First-principles data

Q: What does r²SCAN give for Sr$_2$Pd$_3$Ga$_9$ (C2/c)?
A: The Bader partial charge averaged over Sr sites is 1.28 e, the Bader partial charge averaged over Pd sites is -0.90 e and the Bader partial charge averaged over Ga sites is 0.01 e.

Q: What does r²SCAN give for Y2TiZnAs2O2 (P-4m2)?
A: The Bader partial charge averaged over Y sites is 2.12 e, the Bader partial charge averaged over Ti sites is 1.29 e, the Bader partial charge averaged over Zn sites is 0.16 e, the Bader partial charge averaged over As sites is -1.41 e and the Bader partial charge averaged over O sites is -1.43 e.